DFT results

Si$_4$C$_3$Ge [P$\bar{4}$m2, No. 115] / GGA-PBEsol / lattice parameter along the a axis 3.208 angstrom / c-axis lattice parameter 9.591 angstrom / density 3.719 g cm⁻³ / ⟨d$_{NN}$⟩ 1.958 angstrom
Cr$_3$LiO$_8$ [Pnnm, No. 58], uniaxial strain ε = -1% along [001] / r²SCAN0 (remark: not the ground state) / calculated band-gap energy 3.98 eV
Zn$_2$Hg$_2$CdS$_5$ [Imm2, No. 44] / PBE+D3(BJ) (remark: doubtful: it includes the strain energy of another functional's geometry) / ΔE$_f$ -0.58 eV/atom
ZnMgGe$_2$O$_6$ [R3, No. 146], +4.5% biaxial strain parallel to (0001) / PW91 / calculated min. direct gap 2.232 eV
NiSi$_2$ [Fm$\bar{3}$m, No. 225], +2% strain along the [111] axis, no transverse cell relaxation / PET-OMAD-S (machine-learned potential) / lowest zone-centre optic mode frequency (negative when imaginary) 291.0 1/cm
α-Li$_3$N, ε$_{biax}$ = +1% in the (0001) plane, all other strains zero / GGA-PBEsol (remark: doubtful) / lowest zone-centre optic mode frequency (negative when imaginary) -79.11 1/cm / orientationally averaged electronic relative permittivity ε$_r$,∞ 5.981 / directionally averaged long-wavelength refractive index 2.446 [observed: unstrained Li3N (P6/mmm): refractive index = 2.12 (at 589 nm)]
Ta$_2$ScLaO$_8$ [Cm, No. 8], uniaxial strain ε = +2% along [100] / GGA-PBEsol / longest Ta bond length in the first coordination shell 2.170 angstrom / avg. transverse strain ε$_T$ -0.304 %
RuPt2NiSi2 [R-3m] / GGA-PBE / electronic density of states near the Fermi level (within about 0.2 eV) 0.892 states/eV per atom
In$_4$PAs$_3$ [R3m, No. 160], uniaxial strain ε = -1.2% along [11$\bar{2}$0] / GGA-PBEsol / strain energy per atom 0.940 meV atom⁻¹ / uniaxial stress σ (positive in tension) -0.919 GPa
WTiO4 [Cmmm] / GGA-PBE / lattice parameter along the a axis 6.676 angstrom / length of lattice vector b 6.917 angstrom / c-axis lattice parameter 2.870 angstrom / density 7.411 g cm⁻³ / ⟨d$_{NN}$⟩ 1.989 angstrom / minimum distance from O to its nearest neighbors 1.968 angstrom
MoW$_6$ [R$\bar{3}$, No. 148], ε$_{biax}$ = +4.5% in the (0001) plane, all other strains zero / GFN1-xTB (tight binding) / strain energy per atom 103.4 meV atom⁻¹ / average in-plane stress (σ$_{xx}$ + σ$_{yy}$)/2 (tensile > 0) 17.88 GPa
GaAgSr$_2$O$_4$ [P4/mmm, No. 123] / MACE-MPA-0 (machine-learned potential) / Voigt–Reuss–Hill shear modulus 33.22 GPa / VRH-averaged elastic modulus E 88.54 GPa / elastic tensor component C$_{11}$ 161.9 GPa / elastic tensor component C$_{12}$ 54.41 GPa / elastic tensor component C$_{13}$ 51.21 GPa / elastic tensor component C$_{33}$ 156.7 GPa